Calculated properties

* AlAs (F-43m) with Te on 6.25% of the As sites (1.4×10²¹ cm⁻³), periodic array of neutral dopants, at the undoped r2SCAN lattice, no spin-orbit coupling: HSE06 on r²SCAN geometries (remark: not checked against measurements) shift of the valence band maximum on doping, referenced to the host atomic cores -0.093 eV, VBM spectral weight 100 %, percentage contribution of tellurium to the valence band maximum (VBM) 6.1 %, CBM shift upon doping, with host-core alignment -0.131 eV, CBM spectral weight 99 %, atom-projected weight of Te at the conduction band edge EC 4.2 %